r2SCAN+rVV10 gives a w-Al$_{0.67}$Sc$_{0.33}$N(0001) capacitor (Mo(110) electrodes, shorted, V = 0) (8 cation planes thick, ordered alloy with zigzag chains of the rarer cation, bcc Mo strained to fit the film, single domain, with 1/3 F added for each outermost cation at its top interface, at the top electrode) (remark: this method missed its lab check; an interface reacted; includes any change in the interface's bonding) a change in the electron barrier on polarization switching (pointing away from the electrode minus toward it) of -0.29 eV and an effective screening length of -0.012 Å.

TASK on r2SCAN+rVV10 geometries gives a shorted capacitor of polar (Pca21) Hf0.5Zr0.5O2 (111) between Rh(111) electrodes (6 cation planes thick, ordered alloy, fcc Rh strained to fit the film, abrupt single-domain model, polarization counted from cubic fluorite, with 1/2 O added and 1/2 H added for each outermost cation at its top interface, at the top electrode) (remark: the same calculation in r2SCAN+rVV10 missed its lab check; includes any change in the interface's bonding) a change in the electron barrier on polarization switching (pointing away from the electrode minus toward it) of -0.30 eV.

r2SCAN+rVV10 predicts that a shorted capacitor of polar (Pca21) ZrO2 (001) between W(110) electrodes (8 cation planes thick, bcc W strained to fit the film, abrupt single-domain model, polarization counted from cubic fluorite, with 1/2 O added and 1/2 H added for each outermost cation at its top interface, at the bottom electrode) (remark: this method missed its lab check; includes any change in the interface's bonding) has a change in the electron barrier on polarization switching (pointing away from the electrode minus toward it) of -0.34 eV and an effective screening length of -0.028 Å.

PBEsol with a finer k-mesh on r2SCAN+rVV10 geometries gives tetragonal (P4mm) BaTiO$_3$(001) sandwiched between short-circuited Pt(001) electrodes (25 cation planes, terminated by BaO, fcc Pt electrodes lattice-matched to the film by strain, abrupt single-domain supercell) (remark: the same calculation in r2SCAN+rVV10 missed its lab check; includes any change in the interface's bonding) a change in the electron barrier on polarization switching (pointing away from the electrode minus toward it) of -0.48 eV.

LDA on r2SCAN+rVV10 geometries gives a short-circuited Mo(110)/HfO$_2$(001)/Mo(110) capacitor with a polar Pca2_1 film (8 cation planes thick, bcc Mo strained to fit the film, abrupt single-domain model, polarization counted from cubic fluorite, with 1 O removed for each outermost cation at its top interface, at the top electrode) (remark: the same calculation in r2SCAN+rVV10 missed its lab check; includes any change in the interface's bonding) a change in the electron barrier on polarization switching (pointing away from the electrode minus toward it) of 0.83 eV.

r2SCAN+rVV10 predicts that a short-circuited Mo(110)/ZrO$_2$(001)/Mo(110) capacitor with a polar Pca2_1 film (8 cation planes thick, bcc Mo strained to fit the film, abrupt single-domain model, polarization counted from cubic fluorite, with 1/2 N added for each outermost cation at its top interface, at the bottom electrode) (remark: this method missed its lab check; includes any change in the interface's bonding) has a change in the electron barrier on polarization switching (pointing away from the electrode minus toward it) of -0.08 eV and an effective screening length of -0.007 Å.

PBEsol with a finer k-mesh on r2SCAN+rVV10 geometries predicts that a short-circuited Mo(110)/Hf$_{0.5}$Zr$_{0.5}$O$_2$(001)/Mo(110) capacitor with a polar Pca2_1 film (8 cation planes thick, ordered alloy, bcc Mo strained to fit the film, abrupt single-domain model, polarization counted from cubic fluorite, with 1/2 H added for each outermost cation at its top interface, at the top electrode) (remark: the same calculation in r2SCAN+rVV10 missed its lab check; includes any change in the interface's bonding) has a change in the electron barrier on polarization switching (pointing away from the electrode minus toward it) of -0.40 eV.

PBEsol on r2SCAN+rVV10 geometries gives a short-circuited W(110)/HfO$_2$(001)/W(110) capacitor with a polar Pca2_1 film (8 cation planes thick, bcc W strained to fit the film, abrupt single-domain model, polarization counted from cubic fluorite, with 1 O removed for each outermost cation at its top interface, at the bottom electrode) (remark: the same calculation in r2SCAN+rVV10 missed its lab check; includes any change in the interface's bonding) a change in the electron barrier on polarization switching (pointing away from the electrode minus toward it) of -0.68 eV.

RPBE on r2SCAN+rVV10 geometries gives a ferroelectric Pca2_1 Hf$_{0.5}$Zr$_{0.5}$O$_2$(001) film sandwiched between Ti-terminated TiN(111) electrodes under short-circuit conditions (8 cation planes thick, ordered alloy, rock-salt TiN strained to fit the film, abrupt single-domain model, polarization counted from cubic fluorite, with Sc in place of all the outermost cations and 1/2 O removed for each outermost cation at its top interface, at the bottom electrode) (remark: the same calculation in r2SCAN+rVV10 missed its lab check; electrons in the film probably pin an interface's barrier; includes any change in the interface's bonding) a change in the electron barrier on polarization switching (pointing away from the electrode minus toward it) of 0.41 eV.

PBEsol on r2SCAN+rVV10 geometries predicts that a short-circuited Re(0001)/wurtzite Zn$_{0.67}$Mg$_{0.33}$O(0001)/Re(0001) capacitor (8 cation layers thick, ordered alloy with zigzag minority-cation chains, hcp Re strained to match the film, single domain) (remark: the same calculation in r2SCAN+rVV10 missed its lab check; an interface reacted; a band edge is near the Fermi level in r2SCAN+rVV10, so carriers may spill into the film; includes any change in the interface's bonding) has a change in the electron barrier on polarization switching (pointing away from the electrode minus toward it) of -0.80 eV.

RPBE on r2SCAN+rVV10 geometries gives a shorted capacitor of polar (Pca21) ZrO2 (111) between Ru(0001) electrodes (6 cation planes thick, hcp Ru strained to fit the film, abrupt single-domain model, polarization counted from cubic fluorite, with 1/2 O removed and 1/2 F added for each outermost cation at its top interface, at the bottom electrode) (remark: the same calculation in r2SCAN+rVV10 missed its lab check; includes any change in the interface's bonding) a change in the electron barrier on polarization switching (pointing away from the electrode minus toward it) of -0.25 eV.

RPBE on r2SCAN+rVV10 geometries gives a shorted capacitor of polar (Pca21) Hf0.5Zr0.5O2 (001) between O-ended RuO2(100) electrodes (8 cation planes thick, ordered alloy, rutile RuO2 strained to fit the film, abrupt single-domain model, polarization counted from cubic fluorite, with 1/2 O removed and 1/2 N added for each outermost cation at its top interface, at the top electrode) (remark: the same calculation in r2SCAN+rVV10 missed its lab check; an electrode reconstructed; sensitive to spin; includes any change in the interface's bonding) a change in the electron barrier on polarization switching (pointing away from the electrode minus toward it) of 0.88 eV.

r2SCAN+rVV10 gives a shorted capacitor of polar (Pca21) ZrO2 (001) between Ti-ended TiN(111) electrodes (8 cation planes thick, rock-salt TiN strained to fit the film, abrupt single-domain model, polarization counted from cubic fluorite, with 1/2 F added for each outermost cation at its top interface, at the bottom electrode) (remark: this method missed its lab check; a band edge is near the Fermi level in r2SCAN+rVV10, so carriers may spill into the film; electrons in the film probably pin an interface's barrier; includes any change in the interface's bonding) a change in the electron barrier on polarization switching (pointing away from the electrode minus toward it) of 0.62 eV.

spin-polarized r2SCAN+rVV10 on geometries relaxed without spin predicts that ferroelectric orthorhombic (Pca2_1) Hf$_{0.5}$Zr$_{0.5}$O$_2$(001) sandwiched between RuAl(110) electrodes under short-circuit conditions (8 cation planes thick, ordered alloy, CsCl-type RuAl strained to fit the film, abrupt single-domain model, polarization counted from cubic fluorite, with 1/2 O added for each outermost cation at its top interface, at the bottom electrode) (remark: the same calculation in r2SCAN+rVV10 missed its lab check; includes any change in the interface's bonding) has a change in the electron barrier on polarization switching (pointing away from the electrode minus toward it) of -0.09 eV.

PBEsol on r2SCAN+rVV10 geometries gives a shorted capacitor of polar (Pca21) Hf0.5Zr0.5O2 (111) between Pt(111) electrodes (6 cation planes thick, ordered alloy, fcc Pt strained to fit the film, abrupt single-domain model, polarization counted from cubic fluorite, with Ta in place of all the outermost cations and 1/2 O added for each outermost cation at its top interface, at the bottom electrode) (remark: the same calculation in r2SCAN+rVV10 missed its lab check; an electrode reconstructed; includes any change in the interface's bonding) a change in the electron barrier on polarization switching (pointing away from the electrode minus toward it) of -0.07 eV.